DFT results

1. ThCu2K2S4 (space group C2/m, no. 12), (001) surface: r²SCAN surface energy 0.29 J/m²
2. Cs3Ga13As10 (space group R-3): HSE06 calculated band gap 0.76 eV
3. VTiN2 (space group R-3m, no. 166), (10-14) surface: PBEsol surface energy 1.25 J/m²
4. Ga2ZnHf (space group P4/mmm, no. 123): r²SCAN net magnetic moment 0.00 μB per atom
5. OsSc2 (space group Pnma, no. 62), (101) surface: r²SCAN surface energy 1.49 J/m²
6. HoTlO2 (space group R-3m, no. 166): r²SCAN volume 16.6 Å³ per atom
7. TaAu2CuTe4 (space group I222, no. 23): r2SCAN+rVV10 formation energy -0.11 eV per atom
8. AlZnCu4 (space group Amm2, no. 38), slab: large: RPBE (remark: −1.17 eV on another face) adsorption energy of H less that of CH3 by RPBE -0.82 eV
9. Nb6O (space group C2/m, no. 12): PBEsol density 8.50 g/cm³, energy above competing phases 29 meV/atom, states at Fermi level 0.63 per eV per atom
10. BaTl2Te2 (space group R-3m, no. 166): HSE06 calculated band gap 1.78 eV
11. Pd2AuPb (space group P4/mmm), (111) surface: r²SCAN work function 4.38 eV
12. Li4Mg2Mn2Sc3AlO12 (space group C2): r2SCAN+U calculated band gap 2.59 eV